DFT results

## Ca3AuAl3Sn2 in P-62m
r2SCAN results
Im ε_inter at ħω = 0.5 eV: 7.8
Im ε_inter at ħω = 0.75 eV: 10
Im ε_inter at ħω = 1 eV: 22
Im ε_inter at ħω = 1.25 eV: 49
Im ε_inter at ħω = 1.5 eV: 36
Im ε_inter at ħω = 2 eV: 31

## La3GaO in P4/mmm, tetragonal
r2SCAN results
Im ε_inter at ħω = 3 eV: 8.4
Im ε_inter at ħω = 5 eV: 4.1

## ScNb in P21/m, monoclinic
r2SCAN results
Im ε_inter at ħω = 0.5 eV: 50
Im ε_inter at ħω = 0.75 eV: 51
Im ε_inter at ħω = 1 eV: 37
Im ε_inter at ħω = 1.25 eV: 35
Im ε_inter at ħω = 1.5 eV: 43
Im ε_inter at ħω = 2 eV: 32

## CuTeSe2 in Cm, monoclinic
r2SCAN+rVV10 results
Im ε_inter at ħω = 3 eV: 7.9
Im ε_inter at ħω = 5 eV: 5.1

## Sc2IrAuGa4 in Amm2
r2SCAN results
Im ε_inter at ħω = 3 eV: 14
Im ε_inter at ħω = 5 eV: 8.7

## YMg2Cu9 in P63/mmc, hexagonal
r2SCAN results
Im ε_inter at ħω = 3 eV: 8.1
Im ε_inter at ħω = 5 eV: 5.6

## NaAc4Co3O12 in Im-3
r2SCAN+U results
Im ε_inter at ħω = 0.5 eV: 7.3
Im ε_inter at ħω = 0.75 eV: 7.4
Im ε_inter at ħω = 1 eV: 7.9
Im ε_inter at ħω = 1.25 eV: 5.2
Im ε_inter at ħω = 1.5 eV: 2.8
Im ε_inter at ħω = 2 eV: 2.0

## TmAlGe in Cmcm
r2SCAN results
Im ε_inter at ħω = 3 eV: 20
Im ε_inter at ħω = 5 eV: 11

## V6IrSb in Pm-3, cubic
r2SCAN results
Im ε_inter at ħω = 0.5 eV: 91
Im ε_inter at ħω = 0.75 eV: 43
Im ε_inter at ħω = 1 eV: 51
Im ε_inter at ħω = 1.25 eV: 56
Im ε_inter at ħω = 1.5 eV: 56
Im ε_inter at ħω = 2 eV: 37

## Pd9Cu3B5 in P-62m, hexagonal
r2SCAN results
Im ε_inter at ħω = 3 eV: 13
Im ε_inter at ħω = 5 eV: 7.0

## Mg3Ag2Zn2Ga4 in P-3m1
r2SCAN results
Im ε_inter at ħω = 3 eV: 14
Im ε_inter at ħω = 5 eV: 2.9

## Ni7GaSb2As2 in I4/mmm, tetragonal
r2SCAN results
Im ε_inter at ħω = 3 eV: 11
Im ε_inter at ħω = 5 eV: 7.0

## tetragonal Heusler Rh2FeSn
r2SCAN results
Im ε_inter at ħω = 3 eV: 15
Im ε_inter at ħω = 5 eV: 6.6

## WCoB in Pnma, orthorhombic
r2SCAN results
Im ε_inter at ħω = 3 eV: 20
Im ε_inter at ħω = 5 eV: 12

## Ag2AsS2 in C2/m, monoclinic
r2SCAN results
Im ε_inter at ħω = 0.5 eV: 3.2
Im ε_inter at ħω = 0.75 eV: 1.9
Im ε_inter at ħω = 1 eV: 2.3
Im ε_inter at ħω = 1.25 eV: 5.0
Im ε_inter at ħω = 1.5 eV: 5.1
Im ε_inter at ħω = 2 eV: 3.3

## Y3Pd8In in R3m
r2SCAN results
Im ε_inter at ħω = 3 eV: 12
Im ε_inter at ħω = 5 eV: 7.2